| Crystal | Symmetry | Method | Result |
|---|---|---|---|
| trigonal Cl6 Mn1 Ni2 | P$\bar{3}$1m, trigonal | r2SCAN+rVV10 | calculated density 3.45 g/cc; formation energy with respect to competing phases 9 meV atom⁻¹; cohesive energy (E$_{coh}$) 3.65 eV/atom |
| NaVH5 | P4/nmm | DFT-PBE | largest atom-resolved magnetic moment 0.56 μ_B; volume magnetization μ$_{0M}$ 0.00 T; spin polarization ratio at the Fermi energy (absolute value) 0.0 %; min(E$_{non}$-FM) − E$_{FM}$ -55.3 meV per magnetic atom |
| tetragonal Cr1 O6 Sr2 Ta1 | I4/m, tetragonal | DFT-r2SCAN | magnetization M 0.00 μB per atom |
| Nb6IrPt | Pm-3 | DFT-r2SCAN | enthalpy of formation -0.47 eV/atom |